At the rev-vdW-DF2//r²SCAN+rVV10 level, the reaction Hf(NMe2)4 → C8H23HfN4* + H* (by C-H scission; Hf(NMe2)4 = tetrakis(dimethylamido)hafnium) at a full inhibitor layer of aniline (bound by aniline → aniline*; 1.8 per nm²) on bare Pt(111) (1.67 nm² cell) (remark: not checked against measurements) shows a transition-state energy referenced to the reactants at infinite separation of -0.02 eV, an activation barrier relative to the adsorbed state of 0.98 eV, a change in transition-state energy on inhibition, inhibited minus uninhibited, most favourable site on each surface of 2.74 eV and a reaction energy with the products still adsorbed, referenced to the separated reactants of -0.60 eV. At the rev-vdW-DF2//r²SCAN+rVV10 level, the reaction Ru(EtCp)2 → C14H17Ru* + H* (by C-H scission, on the surface's metal atoms; Ru(EtCp)2 = bis(ethylcyclopentadienyl)ruthenium) at a full inhibitor layer of trimethoxy(propyl)silane (bound by Si(nPr)(OMe)3 → SiC5H13O2* + CH3O*; 1.7 per nm²), less one molecule per cell, on TiN (100), bare (simulation cell cross-section 1.78 nm²) (remark: not checked against measurements; a higher saddle may lie on the way; from a constrained structure, not a true saddle; its electronic state is in doubt; other bonds change too) shows a transition-state energy referenced to the reactants at infinite separation of 0.41 eV, an activation barrier relative to the adsorbed state of 1.24 eV and a change in transition-state energy on inhibition, inhibited minus uninhibited, most favourable site on each surface of -0.08 eV. According to rev-vdW-DF2//r²SCAN+rVV10, the reaction Ru(chd)(CO)3 → Ru(chd)(CO)3* (between the inhibitors; Ru(chd)(CO)3 = tricarbonyl(1,3-cyclohexadiene)ruthenium) at a full inhibitor layer of pyridine (bound by pyridine → pyridine*; 2.5 per nm²) on clean (0001) surface of ruthenium (simulation cell cross-section 1.57 nm²) (remark: not checked against measurements; the inhibitors move aside, over an unknown barrier; the top may be a constrained point on the way into the layer) has a transition-state energy referenced to the reactants at infinite separation of 0.81 eV and an activation barrier relative to the adsorbed state of 1.38 eV. At the ωB97M-V//r²SCAN+rVV10 level, the reaction O-[C5H13O2Si]* + HfCp2Me2 → O-Hf(C5H5)2Me* + [C5H13O2Si]Me (HfCp2Me2 = bis(cyclopentadienyl)dimethylhafnium) at a full inhibitor layer of trimethoxy(propyl)silane (bound by Si(nPr)(OMe)3 + H* → SiC5H13O2* + CH4O; 2.8 per nm²) on a-SiO2 with a surface OH coverage of 4.1 per nm² (simulation cell cross-section 1.45 nm²) (remark: not checked against measurements; from a constrained structure, not a true saddle; one patch of a glass that a learned potential made; the slab has a lower form) shows a transition-state energy referenced to the reactants at infinite separation of 2.35 eV and an activation barrier relative to the adsorbed state of 3.05 eV.